DFT results

KSc<sub>2</sub>AgSe<sub>4</sub> in No. 10 by PBE -> calculated lowest direct bandgap 1.027 eV
Sn2HfTiO6 in Amm2 by PW91 -> calculated electronic band gap 2.10 eV